First-principles data

| compound | symmetry | case | functional | remark | result | measured |
|---|---|---|---|---|---|---|
| YAH (YAlO3) | - | ε_[1-100] = -0.8%, uniaxial | r²SCAN | - | electron effective mass 0.41 m_0 | - |
| tetragonal SrHfRu2Si2 | P4mm, #99 | - | GGA-PBE | - | volume per atom 20.6 Å³ per atom | - |
| tetragonal YScN2 | P4/mmm, #123 | uniaxial strain ∥ [100]: -4.5%, transverse dimensions constant | GGA-PBE | - | wavenumber of the lowest-lying optical phonon at the Brillouin zone centre (negative if imaginary) -180.5 cm^-1 | - |
| cubic CsF | Pm-3m, #221 | constrained to the TlF lattice | WC | - | calculated energy band gap 5.92 eV | unstrained CsF (rocksalt, Fm-3m): band gap 9.9 eV |
| CrOCl | - | atomically thin sheet | r²SCAN | - | IP 6.47 eV | - |
| half-Heusler TaFeSb | F-43m | -0.5% biaxial strain in the (001) plane | HSE | doubtful: the differences between the cells may be largely numerical noise or rounding | calculated E_g^dir 2.465 eV | - |
| trigonal Li2EuSiO4 | P3_121, #152 | - | PBE+U | - | largest local magnetic moment (spin contribution) 6.740 μ_B | - |
| orthorhombic Al3P2As | Imm2, #44 | - | GGA-PBEsol | - | density 2.841 g cm⁻³; nearest-neighbor distance averaged over all atoms 2.381 Å; lattice parameter along the a axis 3.918 Å; b-axis lattice constant 11.74 Å; lattice parameter c 5.533 Å; mean distance between the aluminum site and the 4 closest atoms 2.398 Å | - |
| orthorhombic Li4TiO4 | Cmcm, #63 | ε_[001] = -0.5%, uniaxial | GGA-PBE | doubtful | harmonic mean of the directional hole effective masses 2.410 m_0 | - |
| orthorhombic Cs2LiVS4 | Fddd, #70 | uniaxial strain ∥ [010]: +2.4%, transverse dimensions constant | GLLB-SC | - | harmonic mean of the directional hole effective masses 2.741 m_0 | - |
| In3AlGaP5 | Cm | - | MACE-MPA-0 (machine-learned potential) | - | B_0 78 GPa | - |
| orthorhombic CsBiSeTe | Pmm2, #25 | - | GGA-PBE | - | density 4.404 g cm⁻³; nearest-neighbor distance averaged over all atoms 3.074 Å; lattice parameter along the a axis 4.825 Å; b-axis lattice constant 4.868 Å; lattice parameter c 8.806 Å; mean distance between the bismuth site and the 4 closest atoms 2.955 Å | - |